First-principles data

According to r2SCAN+rVV10, a free-standing (101) film of 8 cation layers cut from polar orthorhombic (Pca21) HfO2 (polar axis c, with 3 H2O taken up on each face per 36 Å² cell) (remark: not checked against measurements; it may have no barrier to the lower form; sensitive to the arrangement of H; only metastable) has a ΔE_vac (P+ surface minus P− surface) of -3.10 eV and an ionization energy shift with respect to the bare film (referenced to the bulk band edge, average of both faces) of -0.81 eV.
At the r2SCAN+rVV10 level, a substrate-free ZrO2 film with a thickness of 5 cation layers, cut parallel to the (111) plane of the polar Pca21 crystal (polar axis c, with 1 NH3 taken up on each face per 46 Å² cell) (remark: not checked against measurements; sensitive to the arrangement of H) shows a ΔE_vac (P+ surface minus P− surface) of -1.41 eV and an ionization energy shift with respect to the bare film (referenced to the bulk band edge, average of both faces) of -1.39 eV.
According to LDA on r2SCAN+rVV10 geometries, a substrate-free Hf0.5Zr0.5O2 film with a thickness of 5 cation layers, cut parallel to the (111) plane of the polar Pca21 crystal (polar axis c, Hf and Zr in alternate planes, with 5 H2O taken up on each face per 45 Å² cell) (remark: not checked against measurements; some molecules are loosely bound and turn easily; sensitive to the arrangement of H) has a ΔE_vac (P+ surface minus P− surface) of -2.43 eV.